Calculated properties

Formula & Space group & Method & Formation energy [eV/atom] \\
\hline
Mn3BiSb2 & Cmcm & r²SCAN & -0.17 \\
Ho$_{2}$NiPt$_{7}$ & P4/mmm & r²SCAN & -0.90 \\
KNbCl6 & P312 & r2SCAN+rVV10 & -1.74 \\
cubic Co$_{23}$Zr$_{6}$ & Fm-3m & r²SCAN & -0.20 \\
Gd(OH)S & P63mc & r2SCAN+rVV10 & -2.25 \\
CePtIn4 & Cmcm & r²SCAN & -0.66 \\
MoB2O6 & Pmn21 & r²SCAN & -2.30 \\
rhombohedral ScTm$_{3}$S$_{6}$ & R3 & r²SCAN & -2.33 \\
hexagonal Ta$_{5}$Si$_{3}$N & P6$_{3}$/mcm & r²SCAN & -0.75 \\
hexagonal ordered W$_{0.5}$Mo$_{0.5}$C & P6$_{3}$/mmc & GGA-PBE & -0.03 \\
rhombohedral MnCoSe$_{2}$ & R3m & HSE06+D3 & -0.88 \\
RbK4Cl5 & I4/m & r2SCAN+rVV10 & -2.24 \\
tetragonal ordered LiSn$_{0.5}$Si$_{0.5}$S$_{2}$ & I-42m & r2SCAN+rVV10 & -1.01 \\
cubic TaNSe & P2$_{1}$3 & r2SCANh & -0.97 \\
tetragonal Cr$_{2}$CsOS$_{2}$ & P4/mmm & GGA-PBE & -1.14 \\
Ca2GdRuO6 & C2/m & r²SCAN & -2.65 \\